{"compound": "Nb4V2C3", "space_group": "P31m", "system": "(10-10) surface, 9.1 Å film", "method": "HISS", "work function Φ [eV]": 3.26}
{"compound": "Pt2AuZn7", "space_group": "P3m1", "system": "(11-20) surface, 4.3 Å film", "method": "r2SCAN+D3(BJ)-ATM+SOC", "work function Φ [eV]": 4.32}
{"compound": "(110) tetragonal NiRu2Sc3 surface", "space_group": "P4/mmm, tetragonal", "system": "6.7 Å film", "method": "DFT (r2SCAN)", "work function Φ [eV]": 4.12}
{"compound": "(110) tetragonal Ni2RhSc3 surface", "space_group": "P4/mmm, tetragonal", "system": "8.9 Å film", "method": "BEEF-vdW", "work function Φ [eV]": 3.84}